Crystal & Method & Fröhlich coupling constant α of the more strongly coupled carrier (r2SCAN phonons) \\
\hline
perovskite BaSnO₃ & r2SCAN's bands and phonons, by Fröhlich's formula & 3.5 \\